{"formula": "tetragonal MgZr3Ti2", "sg": "P4/mmm, no. 123", "xc": "DFT (r2SCAN)", "unscreened plasma energy of free electrons [eV]": 3.65, "least unscreened plasma energy over polarisations [eV]": 2.74, "lowest plasmon [eV]": 16.07, "plasmonic quality −ε1/ε2 at 633 nm": 0.20, "sunlight absorbed by an opaque piece [%]": 37, "daylight through a 10 nm film [%]": 19}
{"formula": "tetragonal La2Pd4Zn3Ga", "sg": "P-4m2, no. 115", "xc": "DFT (r2SCAN)", "unscreened plasma energy of free electrons [eV]": 4.18, "least unscreened plasma energy over polarisations [eV]": 3.10, "lowest plasmon [eV]": 11.33, "plasmonic quality −ε1/ε2 at 633 nm": 0.45, "sunlight absorbed by an opaque piece [%]": 34, "daylight through a 10 nm film [%]": 33}
{"formula": "tetragonal Zr2PdCu3In2", "sg": "P-4m2, no. 115", "xc": "DFT (r2SCAN)", "unscreened plasma energy of free electrons [eV]": 3.96, "lowest plasmon [eV]": 13.66, "sunlight absorbed by an opaque piece [%]": 50, "daylight through a 10 nm film [%]": 35, "width of hyperbolic range [eV]": 0.00, "mean interband ε2 from 800 to 2500 nm": 23}
{"formula": "α-zirconium diantimonide", "xc": "DFT (r2SCAN)", "unscreened plasma energy of free electrons [eV]": 1.63, "least unscreened plasma energy over polarisations [eV]": 1.22, "lowest plasmon [eV]": 16.79, "sunlight absorbed by an opaque piece [%]": 46, "daylight through a 10 nm film [%]": 20, "width of hyperbolic range [eV]": 0.00}